First-principles data

When MoSi2C3 (space group I-4m2, no. 119) is calculated with PET-OMAD-S (machine-learned potential), the shear modulus (Hill average) is 74.04 GPa, the Young's modulus (Hill average) is 199.0 GPa, the elastic constant C11 is 335.6 GPa, the elastic constant C12 is 104.5 GPa, the elastic constant C13 is 171.7 GPa and the elastic constant C33 is 356.6 GPa.

We ran MACE-MPA-0+D3(BJ) (machine-learned potential) on InMn2CuTe4 (space group I-42m, no. 121) and found that its shear modulus (Hill average) is 13.57 GPa, its Young's modulus (Hill average) is 36.84 GPa, its Poisson's ratio (Hill average) is 0.357, its longitudinal speed of sound in a polycrystal is 3.348 km/s, its transverse speed of sound in a polycrystal is 1.577 km/s and its elastic Debye temperature is 169.3 K.

We ran PET-OMat-S (machine-learned potential) on YSc2Pd3 (space group P4/mmm) and found that its shear modulus (Hill average) is 32.62 GPa, its Young's modulus (Hill average) is 88.32 GPa, its elastic constant C11 is 136.1 GPa, its elastic constant C12 is 82.21 GPa, its elastic constant C13 is 81.47 GPa and its elastic constant C33 is 143.8 GPa.

We ran SevenNet-0 (machine-learned potential) on Al3In2As2Sb3 (space group R3m, no. 160) and found that its shear modulus (Hill average) is 16.92 GPa, its Young's modulus (Hill average) is 45.26 GPa, its elastic constant C11 is 69.90 GPa, its elastic constant C12 is 35.25 GPa, its elastic constant C13 is 33.35 GPa and its elastic constant C33 is 72.92 GPa.

When Ca3NF3 (space group P2_1/m, no. 11) is calculated with GGA-PBEsol, the shear modulus (Hill average) is 38.83 GPa, the Young's modulus (Hill average) is 97.05 GPa, the Poisson's ratio (Hill average) is 0.250, the longitudinal speed of sound in a polycrystal is 6.194 km/s and the transverse speed of sound in a polycrystal is 3.578 km/s.

When Al2TiW5 (space group P-4m2, no. 115) is calculated with PET-OMAD-S (machine-learned potential), the shear modulus (Hill average) is 108.6 GPa, the Young's modulus (Hill average) is 279.9 GPa, the elastic constant C11 is 426.5 GPa, the elastic constant C12 is 123.3 GPa, the elastic constant C13 is 121.9 GPa and the elastic constant C33 is 398.5 GPa.

We ran SevenNet-0 (machine-learned potential) on KInMo2O8 (space group P-3m1) and found that its shear modulus (Hill average) is 11.53 GPa, its Young's modulus (Hill average) is 30.33 GPa, its elastic constant C11 is 65.63 GPa, its elastic constant C12 is 35.50 GPa, its elastic constant C13 is 12.82 GPa and its elastic constant C33 is 27.76 GPa.

When Ag2AlInSeS3 (space group P1) is calculated with SevenNet-0+D3(BJ) (machine-learned potential), the shear modulus (Hill average) is 13.50 GPa, the Young's modulus (Hill average) is 37.53 GPa, the highest zone-centre vibration of the computed cell is 405.8 cm⁻¹, the energy of mixing from Ag2In2SeS3 and Ag2Al2SeS3 in the C2 structure is 3.504 meV/atom, the Poisson's ratio (Hill average) is 0.390 and the longitudinal speed of sound in a polycrystal is 3.979 km/s.

We ran MACE-MPA-0 (machine-learned potential) on AlGaPt2Zr2 (space group P-6m2, no. 187) and found that its shear modulus (Hill average) is 48.69 GPa, its Young's modulus (Hill average) is 130.4 GPa, its elastic constant C11 is 254.7 GPa, its elastic constant C12 is 140.4 GPa, its elastic constant C13 is 94.10 GPa and its elastic constant C33 is 137.7 GPa.

We ran r²SCAN on KPN2 (space group Fd-3m, no. 227) and found that its shear modulus (Hill average) is 118.2 GPa, its Young's modulus (Hill average) is 293.0 GPa, its elastic constant C11 is 278.2 GPa, its elastic constant C12 is 142.1 GPa and its elastic constant C44 is 171.1 GPa.

When TaAlO4 (space group P2/c, no. 13) is calculated with GGA-PBEsol, the shear modulus (Hill average) is 105.8 GPa, the Young's modulus (Hill average) is 273.8 GPa, the Poisson's ratio (Hill average) is 0.294, the longitudinal speed of sound in a polycrystal is 6.961 km/s and the transverse speed of sound in a polycrystal is 3.762 km/s.

When In7P2As3Sb2 (space group R3m, no. 160) is calculated with GGA-PBEsol, the shear modulus (Hill average) is 24.32 GPa, the Young's modulus (Hill average) is 63.31 GPa, the elastic constant C11 is 89.37 GPa, the elastic constant C12 is 37.76 GPa, the elastic constant C13 is 31.26 GPa and the elastic constant C33 is 99.80 GPa.

When MnMg2I6 (space group C2/m, no. 12) is calculated with rVV10, the shear modulus (Hill average) is 10.34 GPa, the Young's modulus (Hill average) is 26.51 GPa, the largest spin moment on one atom is 4.520 μB and the Poisson's ratio (Hill average) is 0.282.

We ran PET-MAD-S 1.6+D3(BJ) (machine-learned potential) on LiRhS2 (space group P-3m1) and found that its shear modulus (Hill average) is 43.18 GPa, its Young's modulus (Hill average) is 110.1 GPa, its elastic constant C11 is 176.3 GPa, its elastic constant C12 is 67.74 GPa, its elastic constant C13 is 44.82 GPa and its elastic constant C33 is 101.4 GPa.

We ran SevenNet-0 (machine-learned potential) on GaAl2PO7 (space group Cm, no. 8) and found that its shear modulus (Hill average) is 68.05 GPa, its Young's modulus (Hill average) is 178.4 GPa, its highest zone-centre vibration of the computed cell is 1112 cm⁻¹, its energy of mixing from Al3PO7 and Ga3PO7 in the R3m structure is -0.904 meV/atom, its Poisson's ratio (Hill average) is 0.311 and its longitudinal speed of sound in a polycrystal is 8.145 km/s.

We ran SevenNet-0 (machine-learned potential) on Be3CdSe2Te2 (space group C2) and found that its shear modulus (Hill average) is 20.21 GPa, its Young's modulus (Hill average) is 54.08 GPa, its highest zone-centre vibration of the computed cell is 488.6 cm⁻¹, its energy of mixing from Be2SeTe and Cd2SeTe in the I-42d structure is 47.34 meV/atom, its Poisson's ratio (Hill average) is 0.338 and its longitudinal speed of sound in a polycrystal is 4.042 km/s.

We ran PET-OMat-S (machine-learned potential) on NiFeV4 (space group P4/mmm, no. 123) and found that its shear modulus (Hill average) is 47.16 GPa, its Young's modulus (Hill average) is 130.5 GPa, its elastic constant C11 is 228.7 GPa, its elastic constant C12 is 191.8 GPa, its elastic constant C13 is 147.0 GPa and its elastic constant C33 is 258.9 GPa.

We ran MACE-MPA-0 (machine-learned potential) on CoLaBN (space group P4/nmm, no. 129) and found that its shear modulus (Hill average) is 63.18 GPa, its Young's modulus (Hill average) is 165.3 GPa, its elastic constant C11 is 229.8 GPa, its elastic constant C12 is 124.7 GPa, its elastic constant C13 is 94.30 GPa and its elastic constant C33 is 212.6 GPa.

When SnGaO3 (space group P-31m, no. 162) is calculated with PET-OMat-S (machine-learned potential), the shear modulus (Hill average) is 40.36 GPa, the Young's modulus (Hill average) is 106.1 GPa, the elastic constant C11 is 203.4 GPa, the elastic constant C12 is 76.53 GPa, the elastic constant C13 is 55.26 GPa and the elastic constant C33 is 115.9 GPa.

When ScCoAl5 (space group P4/mmm) is calculated with MACE-MPA-0 (machine-learned potential), the shear modulus (Hill average) is 72.28 GPa, the Young's modulus (Hill average) is 178.5 GPa, the elastic constant C11 is 202.9 GPa, the elastic constant C12 is 57.69 GPa, the elastic constant C13 is 73.30 GPa and the elastic constant C33 is 195.3 GPa.

We ran Stillinger-Weber (force field) on ordered HgS0.25Te0.75 (space group Pmm2, no. 25) and found that its shear modulus (Hill average) is 15.08 GPa, its Young's modulus (Hill average) is 40.91 GPa, its Poisson's ratio (Hill average) is 0.356, its longitudinal speed of sound in a polycrystal is 2.889 km/s, its transverse speed of sound in a polycrystal is 1.366 km/s and its elastic Debye temperature is 145.3 K.

When RhNaRb2I2Br4 (space group C2/m, no. 12) is calculated with GGA-PBEsol, the shear modulus (Hill average) is 4.80 GPa, the Young's modulus (Hill average) is 12.36 GPa, the highest zone-centre vibration of the computed cell is 248.5 cm⁻¹, the Poisson's ratio (Hill average) is 0.287, the longitudinal speed of sound in a polycrystal is 1.946 km/s and the transverse speed of sound in a polycrystal is 1.064 km/s.

When SnPtMg2 (space group P6_3/mmc, no. 194) is calculated with SevenNet-0 (machine-learned potential), the shear modulus (Hill average) is 22.90 GPa, the Young's modulus (Hill average) is 63.73 GPa, the elastic constant C11 is 137.9 GPa, the elastic constant C12 is 109.2 GPa, the elastic constant C13 is 60.02 GPa and the elastic constant C33 is 150.6 GPa.

When Ca4Ga6O13 (space group I-43m) is calculated with GGA-PBEsol, the shear modulus (Hill average) is 26.37 GPa, the Young's modulus (Hill average) is 72.27 GPa, the elastic constant C11 is 122.7 GPa, the elastic constant C12 is 77.64 GPa and the elastic constant C44 is 29.31 GPa.